Computed values

r²SCAN run on rhombohedral magnesium sulfide (R3m), T = 300 K finished: frequency below which heat is carried in 100 nm grains (50%) = 118 cm-1, frequency below which heat is carried in 100 nm grains (90%) = 215 cm-1
PBEsol + SOC run on ScPdPt2 (P4/mmm) finished: plasma energy = 4.3 eV, root mean square Fermi speed = 0.36 ×10⁶ m/s, states of both spins at Fermi level = 0.84 per eV per atom, electron phonon coupling lambda = 0.30, transport electron phonon coupling = 0.31, phonon energy below which half of the transport coupling lies = 14 meV
r²SCAN + SOC run on orthorhombic ordered Cd0.5Zn0.5O (Pna2_1) (remark: The undoped crystal's own electrons and holes change the coefficient by 10 μV/K or more up to 10¹⁹ per cm³ at 600 K and up to 10²⁰ at 900 K, and the second set's often at heavier doping and lower temperature too. Those values, of which some even have their sign reversed, hang on the gap, and on giving electrons and holes the same relaxation time. r2SCAN usually makes a gap too narrow. HSE06 gives these bands a gap of 1.59 eV) finished: undoped conductivity over relaxation time (c, 300 K) = 0.00022 ×10¹⁸ per Ω m s, undoped conductivity over relaxation time (c, 600 K) = 0.062 ×10¹⁸ per Ω m s, undoped conductivity over relaxation time (c, 900 K) = 0.50 ×10¹⁸ per Ω m s
r²SCAN run on orthorhombic SrAl2(PO4)2F2 (P2_12_12_1), T = 600 K finished: lattice thermal conductivity (a) = 2.8 W/(m K), lattice thermal conductivity (b) = 1.5 W/(m K), lattice thermal conductivity (c) = 1.5 W/(m K)
r²SCAN run on cubic TaMnCoGa (F-43m) finished: mean phonon frequency (Ta) = 152 cm-1, mean phonon frequency (Mn) = 264 cm-1, mean phonon frequency (Co) = 229 cm-1, mean phonon frequency (Ga) = 197 cm-1
r²SCAN + SOC run on monoclinic FeAs4 (C2/m), free holes (remark: The undoped crystal's own electrons and holes change the coefficient by 10 μV/K or more up to 10¹⁸ per cm³ at 300 K, up to 10¹⁹ at 600 K and up to 10²⁰ at 900 K, and the second set's often at heavier doping and lower temperature too. Those values hang on the gap, and on giving electrons and holes the same relaxation time. r2SCAN usually makes a gap too narrow. HSE06 gives these bands a gap of 0.66 eV) finished: Seebeck coefficient at 900 K (doping 1e+18 per cm³) = 44 μV/K, Seebeck coefficient at 900 K (doping 1e+19 per cm³) = 90 μV/K, Seebeck coefficient at 900 K (doping 1e+20 per cm³) = 188 μV/K, Seebeck coefficient at 900 K (doping 1e+21 per cm³) = 101 μV/K
r²SCAN+rVV10 run on monoclinic ZnC4N2H4I2 (P2_1/m) (remark: without LO-TO splitting) finished: highest zone-center phonon = 3185 cm⁻¹
r²SCAN+U run on monoclinic CaMoSiO5 (C2/c) finished: mean phonon frequency (Ca) = 183 cm-1, mean phonon frequency (Mo) = 249 cm-1, mean phonon frequency (Si) = 579 cm-1, mean phonon frequency (O) = 465 cm-1
r²SCAN+rVV10 run on orthorhombic TaO2I (Cmcm), T = 300 K finished: lattice thermal conductivity within one 100 nm grain (a) = 15 W/(m K), lattice thermal conductivity within one 100 nm grain (b) = 0.55 W/(m K), lattice thermal conductivity within one 100 nm grain (c) = 10 W/(m K)
r²SCAN run on brannerite-type ZnV2O6 (C2/m) finished: strongest infrared line = 523 cm-1, strongest infrared line's intensity = 4563 km/mol, total infrared intensity = 11130 km/mol, highest polar longitudinal frequency = 987 cm-1
r²SCAN+rVV10 run on BaZnGeSe4 (Ama2), at 600 K finished: lattice thermal conductivity within one 100 nm grain (a) = 0.56 W/(m K), lattice thermal conductivity within one 100 nm grain (b) = 0.70 W/(m K), lattice thermal conductivity within one 100 nm grain (c) = 1.1 W/(m K)
r²SCAN run on rhombohedral strontium hafnate (R-3) finished: highest phonon frequency = 679 cm-1, highest longitudinal phonon frequency at gamma = 679 cm-1, mean phonon frequency = 313 cm-1, Debye temperature of the mean phonon frequency = 600 K, widest phonon gap = 28 cm-1, zero point energy = 58.2 meV/atom; vs expt.: SrHfO3 (orthorhombic perovskite, Pnma): Debye temperature 490 K (ceramic, from elastic constants, 91% dense, ultrasonic pulse-echo)
HSE06 + SOC run on Hf2Ni2GaSb (I-42d), holes finished: highest power factor over relaxation time (300 K) = 16 ×10¹⁰ W/(m K² s), highest power factor over relaxation time (600 K) = 40 ×10¹⁰ W/(m K² s), highest power factor over relaxation time (900 K) = 58 ×10¹⁰ W/(m K² s)
r²SCAN run on orthorhombic germanium dioxide (Ama2) finished: vibrational free energy (50 K) = 79 meV/atom, vibrational free energy (100 K) = 77 meV/atom, vibrational free energy (200 K) = 67 meV/atom, vibrational free energy (298 K) = 50 meV/atom, vibrational free energy (600 K) = -34 meV/atom, vibrational free energy (1000 K) = -199 meV/atom
r²SCAN run on monoclinic SrMgGe2O6 (C2/c) finished: strongest infrared line = 777 cm-1, strongest infrared line's intensity = 847 km/mol, total infrared intensity = 5735 km/mol, highest polar longitudinal frequency = 871 cm-1
r²SCAN run on AuRhS2 (R-3m) finished: strongest infrared line = 384 cm-1, strongest infrared line's intensity = 12.6 km/mol, total infrared intensity = 31.7 km/mol, highest polar longitudinal frequency = 412 cm-1
r²SCAN run on tetragonal CaCu4P2 (P4_2/mnm) finished: resistivity at 300 K (a) = 25 μΩ cm, resistivity at 300 K (c) = 11 μΩ cm
r²SCAN+rVV10 run on C5H8F4N2O (C2/c) finished: mean phonon frequency (C) = 855 cm-1, mean phonon frequency (H) = 1706 cm-1, mean phonon frequency (O) = 486 cm-1, mean phonon frequency (N) = 684 cm-1, mean phonon frequency (F) = 304 cm-1
r²SCAN run on tetragonal Pd5TlAs (P4/mmm) finished: highest phonon energy = 31 meV
r²SCAN run on Sr6Y2Al4O15 (C2) (remark: signs depend on the cell's orientation) finished: ions' part of the Pockels coefficient (r22) = 1.73 pm/V, ions' part of the Pockels coefficient (r41) = 0.44 pm/V, ions' part of the Pockels coefficient (r32) = -0.35 pm/V, ions' part of the Pockels coefficient (r61) = -0.39 pm/V, ions' part of the Pockels coefficient (r12) = 0.31 pm/V, ions' part of the Pockels coefficient (r52) = -0.16 pm/V
r²SCAN+U run on monoclinic NaFe3(SO4)2(OH)6 (C2) finished: magnetic moment = 0.0 μB per atom
HSE06 + SOC run on Sb8Te9 (R-3m) finished: undoped carriers of each sign (300 K) = 8.6e+18 per cm³, undoped carriers of each sign (600 K) = 2.3e+19 per cm³, undoped carriers of each sign (900 K) = 4.5e+19 per cm³
r²SCAN+rVV10 run on monoclinic RhTeCl (C2/m) finished: volume = 23 Å³ per atom
HSE run on Sr2Ag(BO3)2 (C2/m) finished: electronic permittivity = 4.08, refractive index = 2.02, birefringence = 0.630, reflectance below the gap = 0.114, electronic polarisability = 16.8 Å³ per formula unit
HSE run on half-Heusler VCoSn finished: electronic permittivity = 24.5, refractive index = 4.95, birefringence = 0.000, reflectance below the gap = 0.441, electronic polarisability = 10.1 Å³ per formula unit
r²SCAN run on hexagonal NaNbO2 (P6_3/mmc) finished: strongest infrared line = 451 cm-1, strongest infrared line's intensity = 1027 km/mol, total infrared intensity = 1423 km/mol, highest polar longitudinal frequency = 704 cm-1
r²SCAN+rVV10 run on trigonal BaCaAg2As2 (P-3m1) finished: isochoric specific heat at 298 K = 0.267 J/(g K)
HSE06 + SOC run on cubic ordered Cd0.25Zn0.75Te (P-43m), free holes finished: Seebeck coefficient at 600 K (doping 1e+18 per cm³) = 555 μV/K, Seebeck coefficient at 600 K (doping 1e+19 per cm³) = 358 μV/K, Seebeck coefficient at 600 K (doping 1e+20 per cm³) = 175 μV/K, Seebeck coefficient at 600 K (doping 1e+21 per cm³) = 58 μV/K
r²SCAN + SOC run on Y3AsO7 (Cmcm), holes finished: highest power factor over relaxation time (300 K) = 6.2 ×10¹⁰ W/(m K² s), highest power factor over relaxation time (600 K) = 14 ×10¹⁰ W/(m K² s), highest power factor over relaxation time (900 K) = 19 ×10¹⁰ W/(m K² s)
r²SCAN+rVV10 run on tetragonal KAlSiS4 (I-4), T = 300 K finished: frequency below which heat is carried (50%) = 66 cm-1, frequency below which heat is carried (90%) = 324 cm-1
r²SCAN run on tetragonal BaTiN2 (P4/nmm), T = 300 K finished: frequency below which heat is carried in 100 nm grains (50%) = 99 cm-1, frequency below which heat is carried in 100 nm grains (90%) = 450 cm-1
r²SCAN+rVV10 run on orthorhombic ordered BaTe0.2Se0.8 (Immm), T = 600 K finished: lattice thermal conductivity = 2.3 W/(m K), isotopically pure lattice thermal conductivity = 2.3 W/(m K), lattice thermal conductivity in 100 nm grains = 1.8 W/(m K), lattice thermal diffusivity = 2.1 mm²/s, isochoric heat capacity = 1.10 MJ/(m³ K), heat capacity weighted anharmonic linewidth percent of frequency = 3.2